DFT results

[revTPSS] InGa3Al2Sb6 (Cm, no. 8) (remark: doubtful: it includes the strain energy of another functional's geometry): formation enthalpy = -0.07 eV/atom
[PBE+U] Na2AgCoO3 (P-1): magnetic moment per atom = 0.00 μ_B/atom
[PBEsol+D3] zincblende AlAs (F-43m, no. 216), +2.25% biaxial strain in the (001) plane, other dimensions held: calculated band gap Eg = 1.25 eV [observed: unstrained AlAs (F-43m): band gap 2.13 eV (indirect)]
[PBE] ZrNbN2 (P4/mmm), -3% uniaxial strain along [110]: density of states within about 0.2 eV of the Fermi energy = 0.436 states/eV per atom, σ_uniaxial (tensile > 0) = -19.33 GPa
[PET-MAD-S 1.6 (machine-learned potential)] ZrWTe8 (P422, no. 89), +3.6% biaxial strain in the (001) plane: volume = 33.1 A^3/atom
[PBEsol] face-centered cubic Rh: crystallographic density Dx = 12.66 g/cc, average nearest-neighbor distance ⟨dNN⟩ = 2.672 Å, a = 3.779 Å, average distance from the Rh site to its 12 nearest neighbors = 2.672 Å [observed: density 12.41 g/cm³ (ccp, 293 K), a = 3.796 Å (fcc, 293 K)]
[PBEsol] MgCdSSe (P3m1, no. 156), +1.2% uniaxial strain along [11-20]: low-frequency dielectric constant = 8.4
[PBEsol] CdHgZn2Te4 (R3m, no. 160), +2.25% biaxial strain in the (0001) plane, other dimensions held: E_strained − E_unstrained = 9.144 meV atom⁻¹, mean in-plane stress σ∥ (positive = tensile) = 2.094 GPa
[revTPSS] Fe3NiP4 (Pm, no. 6), +3% uniaxial strain along [100]: volume = 11.3 A^3/atom
[r²SCAN] ReSTe (F-43m, no. 216): calculated minimum direct band gap = 0.779 eV
[PBE] Pb3Si2C3 (P3m1): density of states within about 0.2 eV of the Fermi energy = 0.196 states/eV per atom
[PBEsol] TiH2 (I4/mmm, no. 139), on the lattice of ZrH2: elastic modulus C13 = 14.24 GPa, elastic modulus C33 = 96.96 GPa, elastic modulus C44 = 23.18 GPa, ν_VRH = 0.226, polycrystalline longitudinal sound velocity = 5.320 km s⁻¹, polycrystalline shear wave velocity = 3.167 km s⁻¹
[r²SCAN] AuNi2 (I4/mmm, no. 139): magnetic moment per atom = 0.44 μ_B/atom
[PBE+D3(BJ)] SnTeSeO8 (P3m1) (remark: doubtful): reciprocal of the direction-averaged inverse hole effective mass = 4.445 m0
[PBE+D3(BJ)] InTaCl8 (P2, no. 3) (remark: doubtful): electron effective mass m* = 2.20 m0
[PBEsol] WRe (Pm-3m, no. 221), at 16 GPa: density of states within about 0.2 eV of the Fermi energy = 0.788 states/eV per atom, ⟨vF⟩ = 6.667 10⁵ m/s
[PBE0] YInAlN3 (P21): calculated band gap Eg = 3.91 eV
[PBEsol] Ir3Ga (Pm-3m): bulk elastic modulus = 309 GPa
[PBEsol] YCo2Ge2 (I4/mmm, no. 139): ρλ figure of merit for c-axis transport = 10.05 10⁻¹⁶ Ω m²
[MACE-MPA-0 (machine-learned potential)] Mg4SnSiO8 (F-43m), +3% biaxial strain in the (001) plane: E_strained − E_unstrained = 13.21 meV atom⁻¹, mean in-plane stress σ∥ (positive = tensile) = 6.214 GPa
[PBE] Y2GeSiO7 (Cm, no. 8), -1.5% uniaxial strain along [001]: d_max from Si to its first coordination shell = 1.655 Å, average transverse strain = 0.513 %
[r²SCAN] CoPdSbAs (Pmm2, no. 25), +2.4% biaxial strain in the (001) plane, other dimensions held: calculated band gap Eg = 0.00 eV
[LDA] ScSnSe2I (I-4m2), +3% uniaxial strain along [001]: calculated band gap Eg = 0.53 eV
[PBEsol] W3Re (Immm, no. 71), +3% uniaxial strain along [001] (remark: without LO-TO splitting): highest Γ-point phonon frequency = 199 cm^-1